First-principles data

Formula  Symmetry  Functional  Thermal expansion coefficient along the a axis at 300 K [10⁻⁶/K]  αb (300 K) [10⁻⁶/K]  Coefficient of thermal expansion (CTE) in the c direction at 300 K [10⁻⁶/K]
MAX-phase CGaTa2  -  r2SCAN  7.0  7.0  6.3
BCo  #62  r2SCAN  12.0  2.0  8.5